First-principles data

| crystal | space group | case | theory | result |
|---|---|---|---|---|
| CdHg4SeTe4 | R3m, #160 | (11-20) plane strained biaxially by +3% | LDA | energy relative to the unstrained cell 13.44 meV/atom; mean in-plane stress, positive in tension 2.210 GPa |
| ordered Ge0.25Si0.75 | Pmmn, #59 | (001) plane strained biaxially by +1.5% | GFN1-xTB (tight binding) | energy relative to the unstrained cell 3.772 meV/atom; mean in-plane stress, positive in tension 1.747 GPa |
| hafnium zirconium titanium oxide (HfZr2TiO8) | P-42m, #111 | (100) plane strained biaxially by -1% | optPBE-vdW | energy relative to the unstrained cell 3.005 meV/atom; mean in-plane stress, positive in tension -4.154 GPa |
| Ba3Lu4O9 | R3 | +1.5% uniaxial strain along [1-100], other dimensions held | r2SCAN | energy relative to the unstrained cell 2.366 meV/atom; uniaxial stress, positive in tension 3.097 GPa |
| zirconium orthogermanate | Cmmm, #65 | (010) plane strained biaxially by -1.5% | TPSS | energy relative to the unstrained cell 11.23 meV/atom; mean in-plane stress, positive in tension -10.42 GPa |
| palladium | - | +1.2% uniaxial deformation along [110] | GFN1-xTB (tight binding) | energy relative to the unstrained cell -0.159 meV/atom; uniaxial stress, positive in tension 0.200 GPa |
| CsKBrI | R3m, #160 | +2% uniaxial deformation along [0001] | PBEsol+D3 | energy relative to the unstrained cell 0.630 meV/atom; uniaxial stress, positive in tension 0.245 GPa |
| SnSi2 | I41/amd | -1.5% biaxial strain in the (001) plane | GFN1-xTB (tight binding) | energy relative to the unstrained cell 3.518 meV/atom; mean in-plane stress, positive in tension -1.504 GPa |